Relaxed structures from a DFT study of interstitial Hf at the 90° Shockley partial in Si (Fd-3m)

They can include metastable forms and reference structures, such as a clean host or a free molecule. Learned potentials proposed many of the starting structures, and made any amorphous part.

The defect in the dipole's cell (HfSi576), relaxed in r2SCAN:
577
Lattice="18.8433 -18.9121 -0.0004 21.0148 18.9121 -0.0003 0 0 15.3992" pbc="T T T"
Si 16.449 -13.011 0.03
Si 23.092 -12.988 0.044
Si 18.669 -12.217 0.032
Si 25.263 -12.149 0.044
Si 11.929 -9.861 0.018
Si 18.633 -9.855 -0.002
Si 25.232 -9.814 0.003
Si 7.481 -6.661 0.041
Si 9.71 -5.794 0.039
Si 32.937 6.647 0.012
Si 26.255 9.054 0.004
Si 28.495 9.851 0.022
Si 15.16 12.21 0.019
Si 21.764 12.207 0.022
Si 17.358 12.983 0.006
Si 23.979 12.995 0.036
Si 17.278 15.325 0.027
Si 19.453 16.144 0.049
Si 21.021 -16.153 0.083
Si 16.571 -15.373 0.075
Si 9.704 -3.376 0.062
Si 5.082 -2.749 0.092
Si 38.084 -0.402 0.075
Si 35.857 0.366 0.127
Si 35.355 2.723 0.057
Si 8.653 2.903 0.129
Si 4.352 3.571 0.093
Si 23.888 15.355 0.068
Si 4.762 -0.392 0.243
Si 2.51 0.403 0.162
Si 9.103 0.624 0.524
Hf 32.958 0.869 0.483
Si 11.367 0.634 1.428
Si 15.739 -0.397 1.708
Si 13.15 -3.479 1.827
Si 15.448 -2.744 1.832
Si 28.913 -0.484 1.834
Si 22.349 -0.39 1.829
Si 17.996 0.396 1.785
Si 24.585 0.409 1.828
Si 18.277 2.746 1.835
Si 11.78 2.917 1.79
Si 13.993 3.603 1.814
Si 15.274 -12.276 1.946
Si 15.267 -9.886 1.919
Si 21.95 -9.843 1.926
Si 28.526 -9.782 1.882
Si 17.505 -9.086 1.917
Si 10.812 -9.04 1.944
Si 24.146 -9.03 1.924
Si 30.743 -6.768 1.888
Si 17.544 -6.715 1.883
Si 24.166 -6.685 1.897
Si 13.085 -5.862 1.877
Si 19.777 -5.916 1.886
Si 26.372 -5.904 1.885
Si 32.889 -5.87 1.922
Si 19.882 -3.554 1.856
Si 26.447 -3.562 1.875
Si 28.664 -2.836 1.892
Si 35.035 -2.799 1.948
Si 22.114 -2.745 1.864
Si 24.942 2.749 1.873
Si 20.513 3.549 1.857
Si 27.244 3.488 1.885
Si 34.038 5.803 1.939
Si 14.054 5.943 1.853
Si 20.628 5.908 1.882
Si 27.325 5.862 1.907
Si 29.592 6.602 1.935
Si 16.257 6.716 1.871
Si 22.861 6.699 1.896
Si 9.692 6.812 1.87
Si 29.61 9.014 1.943
Si 16.278 9.063 1.9
Si 22.9 9.061 1.919
Si 11.91 9.826 1.881
Si 25.132 9.844 1.932
Si 18.48 9.854 1.912
Si 18.448 12.207 1.939
Si 20.648 12.997 1.949
Si 17.708 -16.159 2.003
Si 19.903 -15.353 1.998
Si 19.791 -12.998 1.961
Si 21.989 -12.197 1.962
Si 10.829 -6.632 1.951
Si 6.326 -5.89 1.97
Si 6.259 -3.517 2.005
Si 32.829 -3.496 1.956
Si 8.478 -2.651 2.021
Si 34.688 -0.49 1.986
Si 31.636 2.677 2.022
Si 5.451 2.77 2.027
Si 34.058 3.378 1.992
Si 7.576 3.668 2.041
Si 7.515 6 1.973
Si 25.115 12.214 1.957
Si 20.554 15.352 1.981
Si 22.75 16.146 1.998
Si 1.436 -0.405 2.075
Si 39.041 0.397 2.055
Si 31.169 0.199 2.198
Si 5.831 0.424 2.19
Si 8.105 -0.311 2.382
Si 12.378 -0.304 3.425
Si 14.668 0.407 3.608
Si 12.03 -2.648 3.742
Si 19.059 -0.402 3.727
Si 27.823 0.328 3.73
Si 14.995 2.753 3.732
Si 10.779 3.767 3.74
Si 18.63 -9.857 3.845
Si 14.161 -9.068 3.84
Si 20.845 -9.059 3.844
Si 27.424 -9.04 3.811
Si 14.194 -6.683 3.805
Si 20.873 -6.701 3.815
Si 27.423 -6.721 3.807
Si 29.642 -6.041 3.805
Si 16.446 -5.913 3.803
Si 23.085 -5.897 3.817
Si 29.648 -3.736 3.808
Si 16.546 -3.547 3.765
Si 23.177 -3.543 3.793
Si 18.804 -2.756 3.778
Si 25.392 -2.755 3.792
Si 25.596 -0.403 3.762
Si 21.304 0.408 3.761
Si 28.284 2.66 3.848
Si 21.593 2.758 3.785
Si 17.216 3.544 3.761
Si 23.852 3.55 3.802
Si 17.321 5.902 3.791
Si 23.963 5.911 3.822
Si 10.783 6.073 3.783
Si 19.538 6.698 3.808
Si 26.218 6.678 3.837
Si 13.002 6.751 3.783
Si 13.003 9.073 3.805
Si 19.574 9.056 3.833
Si 21.79 9.847 3.846
Si 15.19 9.874 3.815
Si 15.151 12.22 3.834
Si 21.021 -16.155 3.929
Si 16.531 -15.372 3.899
Si 16.443 -13.013 3.874
Si 23.09 -12.99 3.892
Si 18.661 -12.217 3.875
Si 25.261 -12.153 3.891
Si 11.924 -9.877 3.863
Si 25.228 -9.82 3.851
Si 7.482 -6.664 3.888
Si 9.711 -5.795 3.887
Si 9.705 -3.377 3.91
Si 5.083 -2.751 3.939
Si 31.753 -2.803 3.944
Si 35.33 2.705 3.905
Si 4.351 3.57 3.94
Si 30.682 5.792 3.899
Si 32.927 6.624 3.877
Si 26.254 9.055 3.856
Si 28.496 9.848 3.87
Si 21.764 12.206 3.871
Si 17.344 12.999 3.865
Si 23.979 12.993 3.884
Si 17.255 15.345 3.897
Si 23.889 15.353 3.916
Si 19.431 16.153 3.905
Si 37.929 -0.408 3.959
Si 2.515 0.403 3.999
Si 35.644 0.354 3.955
Si 8.655 2.902 3.978
Si 30.605 3.382 3.996
Si 4.766 -0.393 4.085
Si 31.138 -0.563 4.43
Si 9.105 0.624 4.373
Si 11.367 0.634 5.278
Si 28.977 -0.632 5.497
Si 15.738 -0.397 5.562
Si 17.996 0.396 5.644
Si 11.779 2.917 5.64
Si 28.522 -9.787 5.733
Si 30.737 -6.774 5.735
Si 17.556 -6.698 5.733
Si 24.153 -6.702 5.745
Si 13.086 -5.862 5.726
Si 19.787 -5.905 5.737
Si 26.355 -5.935 5.732
Si 26.402 -3.604 5.72
Si 13.15 -3.479 5.676
Si 19.891 -3.545 5.709
Si 28.609 -2.924 5.713
Si 15.448 -2.745 5.683
Si 22.124 -2.74 5.719
Si 22.365 -0.388 5.696
Si 24.606 0.41 5.707
Si 18.278 2.746 5.686
Si 24.93 2.754 5.74
Si 20.514 3.549 5.712
Si 13.992 3.604 5.664
Si 14.053 5.944 5.703
Si 20.627 5.908 5.733
Si 16.255 6.72 5.714
Si 22.86 6.699 5.75
Si 9.69 6.809 5.72
Si 16.276 9.068 5.736
Si 11.906 9.822 5.731
Si 17.695 -16.153 5.827
Si 19.893 -15.354 5.838
Si 13.093 -13.027 5.803
Si 19.787 -13 5.805
Si 15.318 -12.217 5.796
Si 21.984 -12.202 5.808
Si 15.294 -9.847 5.769
Si 21.944 -9.85 5.774
Si 17.525 -9.061 5.766
Si 10.814 -9.04 5.793
Si 24.138 -9.042 5.772
Si 10.831 -6.632 5.799
Si 32.914 -5.958 5.782
Si 6.327 -5.891 5.818
Si 32.858 -3.625 5.823
Si 34.999 -2.765 5.829
Si 27.219 3.502 5.772
Si 34.179 3.516 5.825
Si 27.317 5.875 5.772
Si 7.513 5.999 5.823
Si 29.577 6.638 5.814
Si 29.604 9.036 5.804
Si 22.9 9.061 5.77
Si 25.133 9.844 5.784
Si 18.48 9.852 5.758
Si 18.448 12.203 5.783
Si 25.115 12.214 5.806
Si 20.647 12.998 5.795
Si 20.553 15.353 5.823
Si 22.749 16.148 5.841
Si 6.26 -3.518 5.852
Si 8.478 -2.651 5.869
Si 1.439 -0.403 5.901
Si 34.622 -0.419 5.941
Si 39.049 0.403 5.856
Si 31.955 2.664 5.872
Si 5.451 2.77 5.874
Si 7.576 3.667 5.889
Si 5.83 0.424 6.034
Si 8.105 -0.311 6.229
Si 32.346 0.338 6.161
Si 12.376 -0.304 7.274
Si 28.059 0.293 7.51
Si 14.665 0.408 7.458
Si 29.651 -3.734 7.646
Si 16.549 -3.541 7.616
Si 23.199 -3.529 7.647
Si 18.808 -2.751 7.63
Si 25.42 -2.739 7.642
Si 12.03 -2.648 7.591
Si 19.067 -0.399 7.583
Si 25.752 -0.395 7.578
Si 21.318 0.407 7.623
Si 14.994 2.754 7.582
Si 21.591 2.759 7.642
Si 17.213 3.547 7.61
Si 10.777 3.766 7.59
Si 17.318 5.906 7.638
Si 10.782 6.071 7.633
Si 12.999 6.751 7.634
Si 16.572 -15.348 7.749
Si 16.468 -12.989 7.723
Si 23.089 -12.99 7.74
Si 18.681 -12.201 7.726
Si 25.26 -12.153 7.741
Si 11.934 -9.854 7.718
Si 18.643 -9.842 7.695
Si 25.229 -9.819 7.702
Si 14.172 -9.052 7.69
Si 20.857 -9.047 7.695
Si 27.424 -9.04 7.663
Si 7.48 -6.655 7.741
Si 14.2 -6.671 7.657
Si 20.885 -6.689 7.666
Si 27.426 -6.72 7.659
Si 29.645 -6.039 7.657
Si 16.453 -5.905 7.653
Si 23.099 -5.885 7.668
Si 9.712 -5.794 7.736
Si 28.392 2.651 7.655
Si 35.38 2.756 7.75
Si 23.848 3.55 7.666
Si 30.717 5.802 7.734
Si 23.961 5.911 7.678
Si 19.536 6.699 7.658
Si 26.215 6.68 7.698
Si 32.953 6.66 7.726
Si 13.002 9.073 7.656
Si 19.573 9.056 7.681
Si 26.253 9.059 7.712
Si 15.201 9.844 7.671
Si 21.788 9.849 7.695
Si 28.492 9.861 7.727
Si 15.174 12.176 7.696
Si 21.763 12.208 7.717
Si 17.354 12.996 7.71
Si 23.978 12.996 7.732
Si 17.268 15.346 7.738
Si 19.444 16.155 7.75
Si 21.018 -16.153 7.771
Si 9.705 -3.377 7.759
Si 31.791 -2.875 7.767
Si 5.084 -2.749 7.786
Si 38.013 -0.395 7.784
Si 2.512 0.404 7.835
Si 35.779 0.409 7.796
Si 8.652 2.902 7.828
Si 30.728 3.391 7.759
Si 4.349 3.57 7.786
Si 23.889 15.355 7.761
Si 4.764 -0.392 7.928
Si 31.378 -0.592 8.128
Si 9.104 0.624 8.222
Si 11.365 0.634 9.127
Si 29.18 -0.587 9.372
Si 15.736 -0.395 9.412
Si 13.15 -3.475 9.527
Si 15.448 -2.742 9.534
Si 22.432 -0.387 9.532
Si 17.991 0.4 9.492
Si 24.709 0.396 9.533
Si 18.272 2.751 9.537
Si 11.778 2.916 9.49
Si 13.99 3.605 9.515
Si 13.113 -13.008 9.649
Si 15.336 -12.202 9.643
Si 15.304 -9.834 9.619
Si 21.956 -9.837 9.625
Si 28.523 -9.787 9.584
Si 17.534 -9.051 9.616
Si 10.817 -9.029 9.645
Si 24.151 -9.026 9.623
Si 30.739 -6.769 9.59
Si 17.564 -6.689 9.584
Si 24.174 -6.681 9.596
Si 32.93 -5.983 9.628
Si 13.088 -5.857 9.577
Si 19.796 -5.897 9.587
Si 26.38 -5.901 9.582
Si 26.453 -3.559 9.57
Si 19.901 -3.538 9.559
Si 28.677 -2.872 9.565
Si 22.138 -2.734 9.568
Si 24.974 2.745 9.575
Si 27.28 3.468 9.59
Si 20.507 3.552 9.562
Si 14.052 5.944 9.555
Si 20.623 5.909 9.583
Si 27.34 5.853 9.611
Si 29.595 6.635 9.645
Si 16.258 6.711 9.569
Si 22.855 6.703 9.599
Si 9.689 6.808 9.571
Si 29.61 9.037 9.649
Si 16.282 9.054 9.595
Si 22.897 9.064 9.62
Si 11.905 9.825 9.583
Si 18.482 9.85 9.608
Si 25.128 9.85 9.634
Si 18.455 12.202 9.63
Si 20.653 12.997 9.645
Si 17.723 -16.142 9.676
Si 19.914 -15.345 9.691
Si 19.8 -12.989 9.656
Si 21.995 -12.192 9.66
Si 10.832 -6.624 9.651
Si 6.324 -5.883 9.668
Si 32.883 -3.659 9.662
Si 6.258 -3.512 9.701
Si 35.019 -2.77 9.663
Si 8.478 -2.65 9.719
Si 34.781 -0.408 9.742
Si 39.086 0.414 9.703
Si 32.003 2.66 9.674
Si 5.445 2.77 9.725
Si 34.209 3.538 9.667
Si 7.572 3.667 9.739
Si 7.512 5.998 9.673
Si 25.113 12.219 9.656
Si 20.563 15.352 9.669
Si 22.757 16.149 9.69
Si 1.463 -0.4 9.753
Si 32.566 0.346 9.834
Si 5.829 0.424 9.88
Si 8.103 -0.311 10.077
Si 12.372 -0.303 11.125
Si 14.661 0.408 11.307
Si 12.028 -2.647 11.443
Si 19.079 -0.397 11.419
Si 28.18 0.287 11.407
Si 21.336 0.406 11.445
Si 14.992 2.753 11.433
Si 10.775 3.765 11.44
Si 18.649 -9.837 11.546
Si 14.176 -9.049 11.54
Si 20.862 -9.042 11.546
Si 27.427 -9.033 11.512
Si 14.202 -6.669 11.507
Si 20.892 -6.684 11.515
Si 27.431 -6.711 11.509
Si 29.648 -6.021 11.511
Si 16.455 -5.902 11.503
Si 23.106 -5.878 11.517
Si 29.675 -3.712 11.507
Si 16.552 -3.539 11.465
Si 23.214 -3.521 11.494
Si 18.811 -2.749 11.476
Si 25.436 -2.718 11.49
Si 25.811 -0.379 11.457
Si 28.412 2.652 11.516
Si 21.601 2.758 11.48
Si 17.211 3.548 11.464
Si 23.863 3.546 11.494
Si 17.318 5.906 11.496
Si 23.965 5.909 11.518
Si 10.781 6.071 11.484
Si 19.535 6.699 11.508
Si 26.219 6.675 11.529
Si 12.998 6.753 11.485
Si 13.001 9.076 11.508
Si 19.573 9.055 11.531
Si 15.203 9.84 11.526
Si 21.788 9.849 11.546
Si 21.019 -16.151 11.629
Si 16.593 -15.339 11.598
Si 16.477 -12.982 11.572
Si 23.091 -12.987 11.593
Si 18.689 -12.195 11.577
Si 25.262 -12.149 11.593
Si 11.937 -9.849 11.567
Si 25.231 -9.815 11.553
Si 7.478 -6.652 11.588
Si 9.71 -5.791 11.588
Si 9.702 -3.374 11.611
Si 31.819 -2.86 11.571
Si 5.085 -2.748 11.639
Si 31.356 -0.559 11.594
Si 38.062 -0.395 11.634
Si 35.849 0.424 11.642
Si 35.408 2.764 11.588
Si 30.737 3.391 11.559
Si 4.351 3.572 11.642
Si 30.729 5.804 11.566
Si 32.962 6.666 11.568
Si 26.255 9.056 11.553
Si 28.491 9.865 11.569
Si 15.18 12.171 11.551
Si 21.765 12.208 11.569
Si 17.36 12.99 11.558
Si 23.98 12.997 11.584
Si 17.28 15.34 11.575
Si 23.892 15.355 11.613
Si 19.455 16.152 11.596
Si 2.529 0.408 11.689
Si 8.65 2.902 11.677
Si 4.774 -0.39 11.781
Si 9.097 0.623 12.074
Si 11.361 0.633 12.979
Si 15.739 -0.396 13.256
Si 17.997 0.397 13.33
Si 32.63 0.365 13.27
Si 11.776 2.916 13.34
Si 28.524 -9.782 13.433
Si 30.739 -6.758 13.441
Si 17.562 -6.692 13.433
Si 24.167 -6.687 13.447
Si 13.086 -5.859 13.427
Si 19.794 -5.899 13.435
Si 26.371 -5.909 13.434
Si 26.432 -3.571 13.421
Si 13.15 -3.477 13.377
Si 19.901 -3.54 13.406
Si 28.652 -2.895 13.433
Si 15.447 -2.743 13.382
Si 22.138 -2.735 13.413
Si 29.109 -0.599 13.42
Si 22.406 -0.385 13.373
Si 24.666 0.402 13.363
Si 18.278 2.747 13.383
Si 24.957 2.748 13.419
Si 27.255 3.484 13.421
Si 13.989 3.604 13.365
Si 20.515 3.55 13.405
Si 14.052 5.943 13.404
Si 20.627 5.909 13.431
Si 27.33 5.863 13.449
Si 16.255 6.717 13.425
Si 22.86 6.699 13.444
Si 9.691 6.812 13.421
Si 11.905 9.834 13.434
Si 17.709 -16.15 13.536
Si 13.112 -13.001 13.498
Si 19.795 -12.993 13.511
Si 15.337 -12.207 13.493
Si 21.991 -12.195 13.513
Si 15.303 -9.837 13.47
Si 21.951 -9.841 13.477
Si 17.533 -9.054 13.466
Si 10.815 -9.033 13.494
Si 24.146 -9.03 13.474
Si 10.83 -6.627 13.501
Si 32.928 -5.97 13.475
Si 6.325 -5.888 13.521
Si 32.879 -3.642 13.483
Si 35.028 -2.792 13.504
Si 32.026 2.679 13.453
Si 34.229 3.543 13.501
Si 7.514 6.001 13.524
Si 29.584 6.641 13.471
Si 29.606 9.04 13.488
Si 16.278 9.064 13.457
Si 22.9 9.062 13.468
Si 18.483 9.847 13.458
Si 25.132 9.845 13.481
Si 18.456 12.196 13.48
Si 25.114 12.216 13.506
Si 20.653 12.995 13.497
Si 20.564 15.35 13.52
Si 22.759 16.148 13.543
Si 19.905 -15.348 13.552
Si 6.257 -3.515 13.555
Si 8.476 -2.65 13.571
Si 1.484 -0.4 13.607
Si 34.826 -0.431 13.557
Si 39.116 0.417 13.555
Si 5.449 2.771 13.577
Si 7.575 3.668 13.59
Si 5.822 0.424 13.741
Si 8.099 -0.31 13.933
Si 31.086 -0.571 14.852
Si 12.377 -0.304 14.973
Si 14.667 0.407 15.155
Si 16.548 -3.545 15.313
Si 23.192 -3.536 15.347
Si 18.806 -2.754 15.323
Si 25.411 -2.745 15.347
Si 12.029 -2.648 15.292
Si 19.064 -0.401 15.266
Si 25.664 -0.396 15.316
Si 27.927 0.309 15.265
Si 21.312 0.407 15.289
Si 28.342 2.65 15.347
Si 14.995 2.753 15.281
Si 21.595 2.758 15.33
Si 17.216 3.545 15.31
Si 23.855 3.548 15.343
Si 10.777 3.767 15.29
Si 17.321 5.903 15.344
Si 10.783 6.073 15.333
Si 13.001 6.753 15.333
Si 14.166 -9.061 15.39
Si 20.849 -9.055 15.397
Si 27.428 -9.03 15.362
Si 14.197 -6.677 15.357
Si 20.878 -6.697 15.366
Si 27.429 -6.707 15.36
Si 29.649 -6.02 15.371
Si 16.449 -5.909 15.352
Si 23.092 -5.89 15.368
Si 29.655 -3.709 15.371
Si 31.781 -2.789 15.358
Si 30.68 3.373 15.376
Si 30.707 5.798 15.381
Si 23.965 5.909 15.368
Si 19.537 6.699 15.358
Si 26.22 6.674 15.379
Si 13.003 9.075 15.355
Si 19.573 9.057 15.384
Si 21.789 9.848 15.396
Si 15.194 9.867 15.385
